## a-SiO$_{2}$ (1.4 free OH nm⁻²), etch step (*O)3Si(OH) + HF(g) → (*O)2SiF(OH) + *OH (HF breaking the Si-O back bond), at the Si that starts bonded to O at 1.62, O at 1.64, O at 1.64 and O at 1.66 Å, whose 1.64 Å bond breaks, 1.45 nm² cell
HSE06-D3(BJ)//r2SCAN+rVV10 results
remark: r2SCAN+rVV10 missed its lab check on barriers; a lower adsorbed state, with the proton already passed, may exist; one patch of a glass that a learned potential made; one site of one small amorphous model; the surface is metastable, as it has a lower form
activation energy from the adsorbed state: 1.23 eV